Calculations on NH2NH(ad) on a Rh(211) slab preloaded with 1.7 C5H4Et groups per nm² (cell cross-section 1.78 nm^2) with optB88-vdW//rev-vdW-DF2 (remark: the same calculation in rev-vdW-DF2 missed its lab check on clean surfaces) yield a formation energy referenced to gas-phase NH3 and H2 of 0.52 eV.
With r2SCAN+rVV10//rev-vdW-DF2, we obtain for NH2NH_ads on iridium (100) (remark: the same calculation in rev-vdW-DF2 missed its lab check) a formation energy referenced to gas-phase NH3 and H2 of 0.13 eV.
Calculations on Al(acac)(CH3) adsorbed on Al/Cu-terminated θ-CuAl2(101) (acac: acetylacetonate) with rev-vdW-DF2 (remark: this method missed its lab check) yield a formation energy (reference phases: Al(s), CH4(g), H2O(g), H2(g)) of 2.78 eV.
Calculations on NH2 adsorbed on Ru(0001) precovered with 1.9 Me-amd per nm² (1.59 nm² cell, Me-amd: N,N'-dimethylacetamidinate) with rev-vdW-DF2 (remark: this method missed its lab check on clean surfaces) yield a formation energy referenced to gas-phase NH3 and H2 of -0.52 eV.